Calculated properties

copper gallium sulfide Cu3Ga7S12 [P-4, tetragonal] by HSE06+D3 -> volume per atom 19.7 A^3/atom
intermetallic MgCu4In [F-43m, cubic] by r²SCAN -> volume per atom 14.2 A^3/atom
sodium lithium hydride NaLi2H3 [C2/m, monoclinic] by r²SCAN -> volume per atom 10.0 A^3/atom
intermetallic LaSn [Cmcm, orthorhombic] by r²SCAN+rVV10 -> volume per atom 31.8 A^3/atom